## ordered Sn<sub>0.5</sub>Ge<sub>0.5</sub>, (100)-oriented film, approximately 11 Å thick, with Si on the outermost Sn sites
DFT-PBEsol results
computed band gap: 0.0 eV

## Rb<sub>2</sub>PdBiAs in Amm2
HSE06@PBE results
computed band gap: 0.9 eV